Computed values

compound & space group & system & functional & remark & density of states within about 0.2 eV of the Fermi level [states/eV per atom] \\
\hline
Ti5Fe4Ga & P4/mmm & (101) surface, 8.6 Å film & r2SCAN+rVV10 & - & 0.689 \\
Pd$_5$Cu$_2$Sb(100) & I4/mmm & t$_{film}$ = 10.1 Å & r2SCAN & - & 0.414 \\
Pd$_4$CuIn(010) & C2/m & t$_{film}$ = 7.6 Å & LDA & doubtful & 0.628 \\
HfNb2C3 & P-3m1 & (10-10) surface, 5.5 Å film & r2SCAN & - & 0.586 \\